Calculated properties

TASK on r²SCAN geometries gives the R3m phase of InGaZnO4 with niobium impurities occupying 6.25% of the gallium lattice sites (7.7×10²⁰ per cm³) (Ga and Zn ordered into separate layers, periodic C_1h impurity centers in the neutral charge state, lattice vectors from r2SCAN before doping, SOC off) (remark: the same calculation in HSE06 missed its lab check; another form is close in energy, and other methods may prefer it) a Fermi level position above the VBM of 3.602 eV, an increase in the optical gap ΔE_g,opt of 0.932 eV, a m*_opt (electrons) of 0.409 m_e and a bare plasma energy of 1.61 eV.